DFT results

According to LAK + a Boltzmann-Landauer line model, a polycrystalline CsCl-type RuAl interconnect line with a 1 nm nonconducting liner (trench twice as deep as wide, 295 K, diffuse walls, no grain boundaries) (remark: not checked against measurements; some of the line model's inputs missed their lab checks) has a unit-length resistance of the line at a trench width of 12 nm of 523 Ω/μm.

According to DD-r2SCAN, S replacing O in baddeleyite (ZrO$_2$) (3-fold Zr-coordinated O site, mean distance 2.09 Å, total magnetic moment 1 μB for q = +3 and 0 μB for q = +2, metastable configuration for q = +2) (remark: it has rearranged away from the named sites; one charge is never the lowest (negative U)) has a (3+/2+) level relative to the valence band maximum of 1.41 eV and a (3+/2+) level's depth below the conduction band minimum of 4.60 eV.

At the r2SCAN+rVV10 level, the reaction GeH4(g) → GeH3* + H* (dissociative adsorption) at the two atoms of one dimer (bare Ge and bare Ge) on otherwise Cl-saturated Ge(001)(2×1) (periodic surface cell, 2.56 nm²) (remark: not checked against measurements) shows a ΔE$_{ads}$ before reaction (negative if bound) of -0.65 eV and an E$_{rxn}$ at the most stable site found (product vs. separated reactants) of -1.91 eV.

According to DFT (r2SCAN), a Ga atom (bonded to 5 O; to 4 O without the defect; 3.96 Å from the defect) at interstitial H (charge -1; as H on metal; nearest metals In at 1.8 Å, Zn at 1.9 Å, Zn at 1.9 Å, Zn at 2.3 Å and Ga at 3.2 Å) in a-InGaZnO (In:Ga:Zn = 2:1:1) (remark: such values missed their lab check; a learned potential made the glass; usually not the lowest form at this charge; the sign means little, as η is near 1) has a nuclear quadrupole coupling constant C_Q of ⁷¹Ga of -18.7 MHz and an asymmetry η$_Q$ of the quadrupole coupling tensor of 0.99.

According to a mean-field microkinetic model on rev-vdW-DF2 (worse than guessing on published processes), thermal atomic layer deposition of IrSi from iridium acetylacetonate, Ir(acac)3, and then SiH$_3$Cl on the Si-terminated IrSi(011) surface (lattice parameters b < a < c) (doses: 10 Pa for 2 s then 100 Pa for 10 s, with 5 s purges, acac: acetylacetonate) (remark: this model missed its lab check; growth from the precursor alone may be false; the model has no sink for the precursor's carbon, so any that stays limits growth; some by-products' volatility is assumed; by-products leave only because the model's crowding weakens their binding; unlimited, CVD-like growth from an endless supply of gas, off the film's composition, with solid C favoured) has a net areal density of Ir atoms added per cycle at 300 °C of 3.8 atoms/nm² and a net areal density of Si atoms added per cycle at 300 °C of 6.3 atoms/nm².

At the r2SCAN+rVV10 level, AsH$_3$ on an otherwise clean W(110) surface (molecular adsorption, coverage 0.88 nm⁻²) (remark: at best metastable, as a reacted form is lower in r2SCAN+rVV10) shows a net atoms-in-molecules (Bader) charge on the adsorbate of 0.02 e and a work function change upon adsorption of -0.55 eV.

According to DD-r2SCAN, a pair made of P replacing Si and O replacing N in β-Si$_3$N$_4$ (P6$_3$/m) (global-minimum configuration found for each charge state) (remark: the pair may not be bound; not checked against measurements) has a (2+/0) level relative to the valence band maximum of 2.38 eV, a pressure dependence of the (+2/0) level above E$_V$, d(E$_T$ − E$_V$)/dP of 10 meV/GPa and a pressure coefficient of the (+2/0) transition level relative to the conduction band, as depth below the CBM of 4 meV/GPa.

At the optB88-vdW//rev-vdW-DF2 level, the reaction CCHCHCHCO* → CCHCHCHC* + O* on Rh(111) precovered with 7.9 O per nm² (1.01 nm² cell) (remark: not checked against measurements; the layer rearranges into a higher form than its reference, and a lower one may exist; the search may have missed a lower arrangement of the layer) shows a reaction energy for separately adsorbed reactants and products of 0.69 eV.

According to optB88-vdW//rev-vdW-DF2, Mo(CO)3 on tetragonal MoSi2(112) with Si termination (remark: the same calculation in rev-vdW-DF2 missed its lab check) has an energy of formation from Mo(s), CH$_4$(g), H$_2$O(g) and H$_2$(g) of 3.49 eV.

At the HSE06 on r2SCAN+rVV10 geometries level, rutile TiO2 with 1 Dy for Ti and 1 interstitial H in 8 formula units (lowest arrangement found, stress-free, space group P1) (remark: not checked against measurements; 4f levels left out) shows a calculated band-gap energy of 3.80 eV.

According to r2SCAN + T-matrix and Boltzmann transport, Fe replacing Al in AlN (neutral defect with 5 unpaired electrons, concentration 1 × 10²⁰ cm⁻³, directionally averaged) (remark: this method missed its lab check; leaves out scattering by the defect's spin or reorientation) has a lattice contribution to thermal conductivity at 300 K including boundary scattering with L$_b$ = 20 nm of 30.6 W m-1 K-1, a lattice contribution to thermal conductivity at 300 K including boundary scattering with L$_b$ = 100 nm of 66.9 W m-1 K-1 and a lattice contribution to thermal conductivity at 300 K including boundary scattering with L$_b$ = 1000 nm of 121 W m-1 K-1.

At the DD-PBE0 on HSE06 geometries level, a pair made of a missing Si atom and C replacing Si in zinc blende SiGe (an ordered alloy, charge +1, spin 1/2, about Cs symmetry, nucleus: Ge with 3 Si at 2.40 to 2.43 Å, 4.16 Å from the atom with the most spin) (remark: sensitive to the k-mesh) shows a site spin magnetisation (Voronoi-cell integration) of 0.160 electrons.

At the DFT (r2SCAN) level, an In atom (bonded to 5 O; to 6 O without the defect; 2.28 Å from the defect) at an O vacancy (charge +2; the missing O was bonded to 3 In; nearest metals In at 2.3 Å, In at 2.3 Å, In at 2.5 Å, In at 3.1 Å and In at 3.2 Å) in a-InGaZnO (In:Ga:Zn = 10:1:1) (remark: not checked against measurements; a learned potential made the glass; without the cell's charged background, about 0.2 eV higher per unit of positive charge; with the core hole its sign may differ) shows an In 1s binding energy shift in the initial-state approximation, relative to the In mean in the pristine film of 0.54 eV and an initial-state In 1s core-level binding energy shift relative to the same atom in the defect-free structure of 0.26 eV.

At the r2SCAN + T-matrix and Boltzmann transport level, Cu at an interstitial site in MgO (charge state +1, free-carrier scattering neglected, defect concentration 1 × 10²⁰ cm⁻³) (remark: this method missed its lab check on dopants that give free carriers; the defect's scattering is probably a little low; may not be converged in the phonon mesh; rough, as an atom is too loosely held to be harmonic) shows a 200 K lattice thermal conductivity of 44.6 W m-1 K-1, a 400 K lattice thermal conductivity of 26.8 W m-1 K-1 and a 600 K lattice thermal conductivity of 18.6 W m-1 K-1.

According to transition-state theory on optB88-vdW//r2SCAN+rVV10, bis(ethylbenzene)molybdenum adsorbed on a full inhibitor layer of bis(dimethylamino)dimethylsilane (bound by SiMe2(NMe2)2 → SiC6H17N2* + ½ H2; 2.0 per nm²) on clean molybdenum (110) surface (1.54 nm² slab cell, gas phase at 10 Pa) (remark: not checked against measurements; a structure isn't fully relaxed; with estimated vibrations) has a log10 of the equilibrium fractional coverage by the intact molecule at 250 °C, ignoring reactions of -5.0.

At the DD-PBE0 on HSE06 geometries level, Ti replacing Hf in monoclinic ZrHfO$_4$ (Pc) (polar orthorhombic phase, Hf and Zr in alternate (001) planes, charge -2, spin 1, about C1 symmetry, nucleus: O with 2 Zr at 2.11 to 2.18 Å, 1 Hf at 2.18 Å and 1 Ti at 2.19 Å, 2.19 Å from the atom with the most spin) shows a ¹⁷O isotropic hyperfine coupling constant of 2.07 MHz, an axial component of the ¹⁷O hyperfine tensor, (A∥ − A$_{iso}$)/2 of 0.53 MHz, a ¹⁷O quadrupolar coupling constant C$_Q$ of -1.17 MHz and a site spin magnetisation (Voronoi-cell integration) of 0.030 electrons.

According to HSE06 ΔSCF on r2SCAN+rVV10 geometries, an O atom (in C4H11O3Si; bonded to C and Si; accepting an H bond from O) of the adsorbed product of the step O-Si(OEt)3* + H2O → O-Si(OH)(OEt)2* + EtOH (earlier: Si(OEt)4 binds at O-H and loses OEt as EtOH) on amorphous SiO2 with 4.1 OH per nm² (coverage 0.69 per nm²) (remark: not checked against measurements; one small patch, and a learned potential made the glass; the surface is metastable, as it has a lower form; the product may have lower forms) has an O 1s BE shift from O bonded to C and Si in TEOS vapor of 0.53 eV.

At the harmonic transition-state theory on optB88-vdW//rev-vdW-DF2 level, the dissociation of adsorbed HCN into adsorbed CN and H on Cu(111) (remark: the same calculation in rev-vdW-DF2 missed its lab check on barriers) shows a log₁₀ of the forward rate constant k$_f$ (s⁻¹) at 200 °C of 3.5, a log₁₀ of the forward rate constant k$_f$ (s⁻¹) at 300 °C of 5.2, a log₁₀ of the forward rate constant k$_f$ (s⁻¹) at 400 °C of 6.4, a log10 of the backward rate constant in site⁻¹ s⁻¹ at 300 °C and unit coverages of 2.1 and a base-10 logarithm of the reactive sticking coefficient at 300 °C of -6.8.

At the HSE06 on r2SCAN geometries level, In_Ga at the inversion domain boundary with the IDB* structure on the (10$\bar{1}$0) plane in hexagonal GaN (P6$_3$mc) (in the q = 0 charge state) (remark: not checked against measurements) shows a ΔE$_{seg}$ (site adjacent to the fault plane, nearest position, negative = segregation favored) of 0.032 eV and a minimum segregation energy among sites near the fault, negative if attractive of -0.008 eV.

According to RPBE, Ti at the Σ7 (21$\bar{3}$0)[0001] symmetric tilt grain boundary in hcp Ru (solute coverage of 1.64 nm⁻²) (remark: the same calculation in r2SCAN missed its lab check) has an E$_{seg}$ at the most stable site (reference: most stable site in bulk Ru, negative = bound) of -0.94 eV.

At the transition-state theory on RPBE with r2SCAN+rVV10's prefactor level, a single C adatom on bare TiN(100) (remark: the same calculation in r2SCAN+rVV10 missed its lab check on barriers) shows an adatom hop rate per path along the easy diffusion direction at 25 °C of 2.9e-10 s⁻¹, an adatom hop rate per path along the easy diffusion direction at 100 °C of 8.2e-06 s⁻¹, an adatom hop rate per path along the easy diffusion direction at 250 °C of 0.98 s⁻¹ and an adatom hop rate per path along the easy diffusion direction at 400 °C of 650 s⁻¹.

At the hybrid DFT (HSE06) level, a Hf atom (bonded to 7 O at 2.03 to 2.39 Å; 5.1 Å into the amorphous Hf0.5Zr0.5O2 from the SiO2/Hf0.5Zr0.5O2 interface nearest the channel's lower face) in a stack of Hf$_{0.5}$Zr$_{0.5}$O$_2$ on SiO$_2$/Si(001) (remark: one small model of the interface) shows a q$_{IAO}$(Hf) in the ground state of 1.58 e.

According to ωB97M-V/SMD//B3LYP-D4, the second intermediate in the aqueous cleavage of the Si-O bond of SiF3-OSiH3 (a cluster model of SiO2) by water (helped by H3PO4) (3 further explicit waters, etchant at 1 mol/L, associative path; at this point: adduct) has a Si–O(leaving group) Wiberg bond index of 0.63, an IAO charge on the central Si atom of 2.00 e and an IAO-derived partial atomic charge on the O being displaced of -0.99 e.

At the hybrid DFT (HSE06) level, H at an interstitial site in corundum (Al$_2$O$_3$) (charge 0, spin 1/2, about S6 symmetry, nucleus: Al with 6 O at 1.85 to 1.97 Å, 3.66 Å from the atom with the most spin, mean of 6 alike) (remark: this charge is never the stable one; the isotropic part lacks core polarization) shows a ²⁷Al Fermi contact coupling A$_{iso}$ of 4.83 MHz and a ²⁷Al anisotropic hyperfine constant b (A∥ = a + 2b) of 0.67 MHz.